subsurface interstitial F in stepped Rh(211), 5.6 F/nm² adlayer (4 per cell), weakest-bound atom placed in its most stable position 2.15 to 4.3 Å beneath the surface, all others adsorbed
functional: rev-vdW-DF2
maximum host-atom displacement induced by all F atoms in the cell: 0.71 Å
lattice distortion energy of the host per cell, induced by all F atoms together: 2.91 eV

Mo/Si-terminated tetragonal MoSi<sub>2</sub>(110) surface with subsurface interstitial P, most stable subsurface site at depths of 2.15 to 4.3 Å, 1.9 P per nm²
functional: rev-vdW-DF2
remark: metastable, as a structure with a displaced host atom lies over 1 eV lower
largest atomic displacement in the host lattice: 1.16 Å
host-lattice strain energy: 5.09 eV

subsurface interstitial N under the Si-terminated MnP-type RhSi(011) surface, axis convention b < a < c, 10.1 N atoms per nm² (8 per cell), most weakly bound atom in the most stable subsurface site at 2.15–4.3 Å, other atoms of the layer left on the surface
functional: rev-vdW-DF2
remark: a whole plane shifted sideways, so it may depend on the slab's size; metastable, as a structure with a displaced host atom lies lower
maximum host-atom displacement induced by all N atoms in the cell: 1.45 Å
lattice distortion energy of the host per cell, induced by all N atoms together: 9.37 eV

subsurface C_i in ZrSi<sub>2</sub>(021) (Si termination), axis convention c < a < b, Γ_C = 1.6 nm⁻², preferred site between 2.58 and 5.16 Å deep
functional: rev-vdW-DF2
largest atomic displacement in the host lattice: 0.36 Å
host-lattice strain energy: 1.01 eV

F at a subsurface interstitial site of W(110), 10.5 F/nm² adlayer (6 per cell), weakest-bound atom placed in its most stable position 2.15 to 4.3 Å beneath the surface, all others adsorbed
functional: rev-vdW-DF2
maximum host-atom displacement induced by all F atoms in the cell: 0.55 Å
lattice distortion energy of the host per cell, induced by all F atoms together: 3.21 eV

subsurface O_i in RuAl(100) (Al termination), 4 O* per cell, areal density 5.6 nm⁻², weakest-binding one moved to its minimum-energy site in the first 2.15 Å under the surface, other O* staying adsorbed
functional: rev-vdW-DF2
remark: metastable, as a structure with another adatom moved lies lower
maximum host-atom displacement induced by all O atoms in the cell: 0.59 Å
lattice distortion energy of the host per cell, induced by all O atoms together: 3.69 eV

hydrogen atom adsorbed on the Al termination of NiAl(100), H areal density 1.5 nm⁻², minimum-energy site
functional: rev-vdW-DF2
largest atomic displacement in the host lattice: 0.21 Å
host-lattice strain energy: 0.10 eV

transition state for diffusion of F into the Al-terminated θ-CuAl2(001) surface, adsorbed F at 5.5 nm⁻² (4/cell), least-bound atom only, rest left on the surface, connecting its best site in the top 2.15 Å with its best site 2.15–5 Å into the slab
functional: rev-vdW-DF2
maximum host-atom displacement induced by all F atoms in the cell: 0.75 Å
lattice distortion energy of the host per cell, induced by all F atoms together: 1.28 eV

F adatoms on the stepped Ir(211) surface, F areal density 1.4 nm⁻², minimum-energy site
functional: rev-vdW-DF2
largest atomic displacement in the host lattice: 0.06 Å
host-lattice strain energy: 0.09 eV

N adatom on Nb(110), N areal density 1.6 nm⁻², minimum-energy site
functional: rev-vdW-DF2
largest atomic displacement in the host lattice: 0.37 Å
host-lattice strain energy: 0.59 eV

subsurface interstitial Cl under the Si/Ti-terminated Ti5Si3(0001) surface, 2.1 Cl atoms/nm², most stable site 2.15 to 4.3 Å deep
functional: rev-vdW-DF2
largest atomic displacement in the host lattice: 0.19 Å
host-lattice strain energy: 0.46 eV

TS for inward diffusion of O at Ru(10-11), adsorbed O at 4.5 nm⁻² (3/cell), least-bound atom only, rest left on the surface, connecting its best site in the top 2.15 Å with its best site 2.15–4.3 Å into the slab
functional: rev-vdW-DF2
maximum host-atom displacement induced by all O atoms in the cell: 0.39 Å
lattice distortion energy of the host per cell, induced by all O atoms together: 2.30 eV

transition-state structure for F diffusing into ScSi(010) (Sc termination), axes c < a < b, 1.7 F atoms/nm², between its most stable site on the surface and that up to 2.15 Å deep
functional: rev-vdW-DF2
remark: the saddle leads to a state with a displaced host atom
largest atomic displacement in the host lattice: 1.81 Å
host-lattice strain energy: 2.07 eV

S at a subsurface interstitial site of Pt(111), S areal density 2.1 nm⁻², energetically preferred site in the top 2.15 Å of the solid
functional: rev-vdW-DF2
largest atomic displacement in the host lattice: 0.63 Å
host-lattice strain energy: 2.18 eV

ferromagnetic Ni(100) with subsurface interstitial H, H areal density 1.8 nm⁻², energetically preferred site in the top 2.15 Å of the solid
functional: rev-vdW-DF2
largest atomic displacement in the host lattice: 0.07 Å
host-lattice strain energy: 0.07 eV